Simulation summary

Task: estimate the LDA result for AuGaTe2 (P1) (-0.5% biaxial strain in the (001) plane).
Answer: computed E_g 0.22 eV

Q: What does LAK give for GeMg4Rh2Sn (P-6m2, No. 187)?
A: The D(E) averaged from about 0.2 eV below to about 0.2 eV above E_F is 0.325 states/eV per atom.

Q: What does PBEsol+D3(BJ) give for Al4As3P (P-4m2, No. 115) (ε_biax = +1% in the (001) plane)?
A: The E(ε) − E(0) is 1.469 meV/atom and the average in-plane stress (tensile positive) is 1.088 GPa.

Task: estimate the PBEsol result for Ga3NiSr (I4mm, No. 107).
Answer: computed E_g 0.00 eV